Computed values

According to HSE06, Hf on In's site next to a vacancy of O in bixbyite In2O3 in Ia-3 (on the In site with 6 O neighbours at a mean 2.19 Å, net spin 1 μB at charge +2 and 0 μB at charge +1) (remark: the pair isn't bound at some charges) has a double donor level (+/2+) above Ev of 2.37 eV and a double donor level (+/2+) below Ec of 0.23 eV.
According to rev-vdW-DF2, the band of the rock of CH3 bonded to Al and Ir (the higher in wavenumber of 2 such; one mode per cell) at the reacting site before the step Cl* + AlMe2* → AlMe2Cl (earlier: AlMe2Cl monomer dissociates at its bond to Cl) on bare Ir(111) (1.0 nm² cell) (remark: not checked against measurements) has a per-cell infrared absorption intensity for light polarized normal to the surface of 0.1 km/mol.
According to r2SCAN on HSE06 geometries, C on Si's site next to Hf on Si's site in alpha-quartz SiO2 in P3221 (charge +1, spin 1/2, about C1 symmetry, nucleus: O with 2 Si at 1.60 to 1.62 Å, 2.52 Å from the atom with the most spin) (remark: in a test radical the isotropic part was over 25% off the all-electron value) has a ¹⁷O hyperfine coupling (Axx + Ayy + Azz)/3 of -6.14 MHz and an electron–nuclear dipolar coupling constant T for ¹⁷O (A∥ = A_iso + 2T) of -14.9 MHz.
At the rev-vdW-DF2 level, the band of the rock of CH3 bonded to Si (the 3rd highest in wavenumber of 3 such; one mode per cell) at the reacting site after the step O-H* + SiMe3Cl → O-SiMe3* + HCl on hydroxylated (-111) surface of monoclinic HfO2 with 2.3 terminal OH/nm² and 2.3 bridging OH/nm² (1.3 nm² cell) (remark: such values missed their lab check in r2SCAN+rVV10; the product may have lower forms) shows a ν̃_harm of 657 cm⁻¹.
At the PBEsol level, a lone Zn ad-atom on Cu(111) (remark: the same calculation in r2SCAN+rVV10 missed its lab check on metal adatoms) shows a ΔE_ads from the free atom (negative = exothermic) of -1.413 eV.
At the r2SCAN on HSE06 geometries level, the vacancy–H complex (V_O–H_i) in theta-Al2O3 (charge 0, spin 1/2, on the O site with 3 Al at a mean 1.79 Å, about Cs symmetry, nucleus: O with 4 Al at 1.80 to 1.99 Å, 1.8 Å from the atom with the most spin, mean of 2 alike) (remark: this charge is never the stable one; in a test radical the isotropic part was over 25% off the all-electron value) shows a ¹⁷O hyperfine coupling (Axx + Ayy + Azz)/3 of -47.7 MHz and an electron–nuclear dipolar coupling constant T for ¹⁷O (A∥ = A_iso + 2T) of -5.55 MHz.
At the r2SCAN level, an Zr atom occupying an W site in amorphous W50Si20N30 (mean over sites) (remark: not checked against measurements; a learned potential made the glass) shows a substitution energy with bulk Zr and bulk W as reference states of -1.70 eV.
At the G0W0@ωB97X-D3(BJ)//ωB97X-D3(BJ) level, gaseous CuF(hfac) (name: fluoro(hexafluoroacetylacetonato)copper) (remark: not checked against measurements) shows a binding energy of the occupied level numbered 1 from the HOMO, degenerate sets counted once of 10.8 eV, a binding energy of the occupied level numbered 2 from the HOMO, degenerate sets counted once of 11.5 eV, a binding energy of the occupied level numbered 3 from the HOMO, degenerate sets counted once of 12.1 eV, a binding energy of the occupied level numbered 4 from the HOMO, degenerate sets counted once of 12.6 eV, a binding energy of the occupied level numbered 5 from the HOMO, degenerate sets counted once of 12.9 eV and a binding energy of the occupied level numbered 6 from the HOMO, degenerate sets counted once of 13.3 eV.
According to rev-vdW-DF2, Mo(N(CH3)2)3 on an Mo(321) slab with 7.2 C per nm² preadsorbed (1.67 nm² cell) (remark: the surface itself rearranges) has a minimum Mo(ads)-Mo(surf) bond distance of 2.85 Å, a smallest bond length between N of the adsorbate and Mo of the surface of 2.13 Å, a largest Mo-N bond length inside the adsorbate of 2.30 Å and a largest C-N bond length inside the adsorbate of 1.48 Å.
At the optB88-vdW//rev-vdW-DF2 level, CH3CHCH on Al-terminated NiAl(100) (remark: the same calculation in rev-vdW-DF2 missed its lab check) shows an energy of formation from CH4(g) and H2(g) of 1.65 eV.
At the r2SCAN molecular dynamics level, the recoil ejection of SiF3 from the surface of Si(111) surface capped with one H per outermost atom and then modified by adding HF at an areal density of 5.2 nm⁻² (kick along the outward normal to the group SiF3 as a whole, which has 1 Si-Si bond to the surface and whose Si lies 1.13 Å below the highest atom, 1.15 nm² cell at 0 K, one trajectory after a recoil of 6.271 eV, the departing fragment being the kicked atoms with any ligands that hung on them, less any that have broken away) shows a backward pull on the departing fragment at 14.8 fs of 1.35 eV/Å, a backward pull on the departing fragment at 28.3 fs of 1.84 eV/Å, a backward pull on the departing fragment at 43.3 fs of 2.05 eV/Å, a backward pull on the departing fragment at 61.3 fs of 2.16 eV/Å, a backward pull on the departing fragment at 82.3 fs of 2.20 eV/Å and a backward pull on the departing fragment at 109.3 fs of 1.62 eV/Å.
According to rev-vdW-DF2, CH3CH2CH2CH(ads) → CH3CH2CH2C(ads) + H(ads) on CoSi2(110) with mixed Co/Si termination has a dTS(C-H), breaking bond of 1.68 Å, a rigid-slab imaginary frequency at the first-order saddle point, given as a positive number of 931 cm⁻¹, a total net Bader charge of the adsorbed species in the TS geometry of -1.41 e and a zero-point vibrational energy correction to the forward reaction barrier of -0.19 eV.